First-principles data

1. TcOs3 (space group P63/mmc): DFT (r2SCAN) cell volume per atom 14 Å³ per atom
2. Ba5Zn2Ga3Pb (space group P-6m2): DFT (r2SCAN) cell volume per atom 32 Å³ per atom
3. Zr3Nb2Si3C (space group P63/mcm): DFT (r2SCAN) cell volume per atom 16 Å³ per atom
4. Tl5Te2Br (space group I4/mcm): DFT-PBEsol cell volume per atom 32 Å³ per atom